First-principles data

* CrOs₆W (space group P-3m1): MACE-MPA-0 (machine-learned potential) G_Hill 216.7 GPa, Young's modulus (Voigt–Reuss–Hill average) 547.7 GPa, single-crystal elastic constant C11 675.5 GPa, single-crystal elastic constant C12 203.6 GPa, single-crystal elastic constant C13 238.0 GPa, single-crystal elastic constant C33 775.2 GPa
* Ba₂SiTe₄ (space group P2₁/m): GGA-PBEsol G_Hill 10.82 GPa, Young's modulus (Voigt–Reuss–Hill average) 28.45 GPa, Voigt-Reuss-Hill Poisson ratio ν_VRH 0.314, vL (polycrystal) 2.724 km s⁻¹, polycrystalline shear wave velocity 1.418 km s⁻¹, Debye characteristic temperature from elastic data 143.3 K
* AgCd₂GaS₄ (space group I-42m): PET-OMAD-S (machine-learned potential) G_Hill 19.54 GPa, Young's modulus (Voigt–Reuss–Hill average) 53.15 GPa, single-crystal elastic constant C11 80.00 GPa, single-crystal elastic constant C12 56.64 GPa, single-crystal elastic constant C13 55.40 GPa, single-crystal elastic constant C33 76.57 GPa
* SiZnZr₂ (space group Amm2): PET-OMat-S (machine-learned potential) G_Hill 72.24 GPa, Young's modulus (Voigt–Reuss–Hill average) 180.3 GPa, Voigt-Reuss-Hill Poisson ratio ν_VRH 0.248, vL (polycrystal) 5.913 km s⁻¹, polycrystalline shear wave velocity 3.422 km s⁻¹, Debye characteristic temperature from elastic data 427.1 K
* Zr4Zn2In5 (space group P2/m): PET-OMat-S (machine-learned potential) G_Hill 47.61 GPa, Young's modulus (Voigt–Reuss–Hill average) 120.6 GPa, Voigt-Reuss-Hill Poisson ratio ν_VRH 0.267
* PdSc₃Sn₂ (space group P4/mmm): SevenNet-l3i5 (machine-learned potential) G_Hill 13.82 GPa, Young's modulus (Voigt–Reuss–Hill average) 39.02 GPa, single-crystal elastic constant C11 102.0 GPa, single-crystal elastic constant C12 56.64 GPa, single-crystal elastic constant C13 62.04 GPa, single-crystal elastic constant C33 97.46 GPa
* At₆Cs₂Po (space group Fm-3m): PET-MAD-S 1.6 (machine-learned potential) G_Hill 4.90 GPa, Young's modulus (Voigt–Reuss–Hill average) 12.22 GPa, single-crystal elastic constant C11 12.62 GPa, single-crystal elastic constant C12 5.81 GPa, single-crystal elastic constant C44 6.24 GPa, Voigt-Reuss-Hill Poisson ratio ν_VRH 0.248
* Hg₃Se₄Zn (space group I-42m): GGA-PBEsol G_Hill 16.95 GPa, Young's modulus (Voigt–Reuss–Hill average) 46.08 GPa, single-crystal elastic constant C11 67.39 GPa, single-crystal elastic constant C12 48.31 GPa, single-crystal elastic constant C13 48.27 GPa, single-crystal elastic constant C33 67.10 GPa
* NiSi₂Ti (space group P4/nmm): PET-OMat-S (machine-learned potential) G_Hill 93.55 GPa, Young's modulus (Voigt–Reuss–Hill average) 228.4 GPa, single-crystal elastic constant C11 241.4 GPa, single-crystal elastic constant C12 116.1 GPa, single-crystal elastic constant C13 79.17 GPa, single-crystal elastic constant C33 205.5 GPa
* AgCuIn₂Te₄ (space group I-42m): r²SCAN G_Hill 17.74 GPa, Young's modulus (Voigt–Reuss–Hill average) 47.10 GPa, single-crystal elastic constant C11 60.31 GPa, single-crystal elastic constant C12 38.72 GPa, single-crystal elastic constant C13 37.97 GPa, single-crystal elastic constant C33 59.13 GPa
* HfNb₅Ta₄ (space group P4/mmm): PET-OMat-S (machine-learned potential) G_Hill 19.28 GPa, Young's modulus (Voigt–Reuss–Hill average) 55.56 GPa, single-crystal elastic constant C11 202.6 GPa, single-crystal elastic constant C12 134.3 GPa, single-crystal elastic constant C13 135.0 GPa, single-crystal elastic constant C33 204.5 GPa
* Al₄BaO₈Sr (space group P1): GAM G_Hill 38.32 GPa, Young's modulus (Voigt–Reuss–Hill average) 99.86 GPa, maximum phonon frequency at Γ (simulation cell) 886.2 1/cm, Voigt-Reuss-Hill Poisson ratio ν_VRH 0.303, vL (polycrystal) 6.079 km s⁻¹, polycrystalline shear wave velocity 3.233 km s⁻¹
* MgPb₄SSe₄ (space group I4): PET-MAD-S 1.6 (machine-learned potential) G_Hill 23.34 GPa, Young's modulus (Voigt–Reuss–Hill average) 60.08 GPa, single-crystal elastic constant C11 100.6 GPa, single-crystal elastic constant C12 30.82 GPa, single-crystal elastic constant C13 16.47 GPa, single-crystal elastic constant C33 96.10 GPa
* SSb₄Se₄Te (space group C2/m): rev-vdW-DF2 G_Hill 22.82 GPa, Young's modulus (Voigt–Reuss–Hill average) 56.83 GPa, maximum phonon frequency at Γ (simulation cell) 199.0 1/cm, energy of mixing ΔE_mix (reference states: Sb₂Se₂Te and Sb₂Se₂S, both in space group R-3m) 20.19 meV per atom, Voigt-Reuss-Hill Poisson ratio ν_VRH 0.245
* Cu₂PdTi₂Zn₂ (space group R-3m): PET-OMat-S (machine-learned potential) G_Hill 39.18 GPa, Young's modulus (Voigt–Reuss–Hill average) 106.3 GPa, single-crystal elastic constant C11 232.3 GPa, single-crystal elastic constant C12 95.88 GPa, single-crystal elastic constant C13 66.20 GPa, single-crystal elastic constant C33 197.4 GPa
* BrH₃Se (space group R3m): r2SCAN+D3(BJ) (remark: doubtful: it relaxed to a cell whose proportions differ from the given one's by over 8%) G_Hill 8.12 GPa, Young's modulus (Voigt–Reuss–Hill average) 21.16 GPa, single-crystal elastic constant C11 40.21 GPa, single-crystal elastic constant C12 16.59 GPa, single-crystal elastic constant C13 13.08 GPa, single-crystal elastic constant C33 15.85 GPa
* AlGaMgSe₃Te (space group P1): HSE06 G_Hill 19.51 GPa, Young's modulus (Voigt–Reuss–Hill average) 49.48 GPa, Voigt-Reuss-Hill Poisson ratio ν_VRH 0.268, vL (polycrystal) 3.818 km s⁻¹, polycrystalline shear wave velocity 2.148 km s⁻¹, Debye characteristic temperature from elastic data 236.5 K
* As₃Ga₆NPSb (space group Pm): GGA-PBEsol G_Hill 42.81 GPa, Young's modulus (Voigt–Reuss–Hill average) 107.7 GPa, maximum phonon frequency at Γ (simulation cell) 555.4 1/cm, energy of mixing ΔE_mix (reference states: Ga₆P₂As₃Sb and Ga₆N₂As₃Sb, both in space group Pmm2) 13.80 meV per atom, Voigt-Reuss-Hill Poisson ratio ν_VRH 0.258, vL (polycrystal) 4.934 km s⁻¹
* CsN₄RbV₂ (space group F-43m): PET-OMAD-S (machine-learned potential) G_Hill 38.26 GPa, Young's modulus (Voigt–Reuss–Hill average) 102.9 GPa, single-crystal elastic constant C11 142.6 GPa, single-crystal elastic constant C12 95.11 GPa, single-crystal elastic constant C44 52.70 GPa, Voigt-Reuss-Hill Poisson ratio ν_VRH 0.345
* CaO₄Ti₂ (space group Cmcm): SevenNet-l3i5 (machine-learned potential) G_Hill 81.94 GPa, Young's modulus (Voigt–Reuss–Hill average) 212.6 GPa, Voigt-Reuss-Hill Poisson ratio ν_VRH 0.297, vL (polycrystal) 8.102 km s⁻¹, polycrystalline shear wave velocity 4.351 km s⁻¹, Debye characteristic temperature from elastic data 651.4 K
* Cl₂PSbSr₄ (space group P2/m): r²SCAN G_Hill 17.08 GPa, Young's modulus (Voigt–Reuss–Hill average) 42.83 GPa, Voigt-Reuss-Hill Poisson ratio ν_VRH 0.254, vL (polycrystal) 3.761 km s⁻¹, polycrystalline shear wave velocity 2.161 km s⁻¹, Debye characteristic temperature from elastic data 223.7 K
* InS2 (space group C2/m): r2SCAN+D3(BJ) G_Hill 15.74 GPa, Young's modulus (Voigt–Reuss–Hill average) 41.31 GPa, Voigt-Reuss-Hill Poisson ratio ν_VRH 0.312
* Zr2Nb2Pd (space group I4/mmm): MACE-MPA-0 (machine-learned potential) G_Hill 40.53 GPa, Young's modulus (Voigt–Reuss–Hill average) 110.3 GPa, single-crystal elastic constant C11 207.8 GPa, single-crystal elastic constant C12 98.64 GPa, single-crystal elastic constant C13 93.94 GPa, single-crystal elastic constant C33 196.5 GPa
* Mg2Fe3P (space group R-3m): PET-OMat-S (machine-learned potential) (remark: not the ground state) G_Hill 73.04 GPa, Young's modulus (Voigt–Reuss–Hill average) 175.2 GPa, single-crystal elastic constant C11 197.8 GPa, single-crystal elastic constant C12 43.11 GPa, single-crystal elastic constant C13 45.20 GPa, single-crystal elastic constant C33 213.1 GPa